Calculated properties

Formula  Case  Method  Remark  Net s spin on the atom (in its PAW sphere) [electrons]  Net p spin on the atom (in its PAW sphere) [electrons]
InGaZnO4 in the amorphous phase  O atom (neighbours Ga at 1.85 Å (which has 4 O), Zn at 1.97 Å (4 O), Ga at 2.09 Å (5 O), Zn at 2.11 Å (6 O); 2.4 Å from the defect) at interstitial H (charge 0; as H on metal; nearest metals Zn at 1.7 Å, Ga at 2.2 Å, Zn at 2.8 Å, Ga at 2.8 Å and Ga at 3.0 Å)  LAK on r2SCAN geometries  a learned potential made the glass; this form is never the stable one in HSE06  0.003  0.056